First-principles data

ZrBe<sub>5</sub> in #191, relaxed using the r2SCAN functional by LAK + Boltzmann transport with a constant mean free path (remark: the same calculation in r2SCAN missed its lab check) -> apparent charge-carrier density from the modulus of the mean Hall constant at 295 K 0.962 ×10²² cm⁻³, μ<sub>Hall</sub>/ℓ (T = 295 K, MFP ℓ in nm) 3.37 cm2/V·s